First-principles data

Within DFT-PBE, PbSi2Ge3 (space group Imm2) is found to have a mean density of states in a window of roughly ±0.4 eV centred on EF of 0.096 states/eV per atom.

Within PBE+D3(BJ), Mo3S2Se4Te2W (space group Pm) is found to have a hole conductivity effective mass (directional harmonic mean) of 1.460 m₀ and a ΔE_mix vs. Pm WMo3Se6Te2 and Pm WMo3S6Te2 of 0.329 meV atom⁻¹.